Computed values

- gas-phase oxidative addition Ir(C2H4)(acac) + HI -> IrH(C2H4)(acac)I (acac = acetylacetonate), acac: acetylacetonate: ωB97X-D3(BJ) Hirshfeld charge of Ir in the first reactant 0.18 e, length of the reacting I–H bond in the second reactant 1.61 Å, BO_Mayer(I–H) of the reacting bond in reactant 2 0.99, Hirshfeld charge on I in the second reactant -0.06 e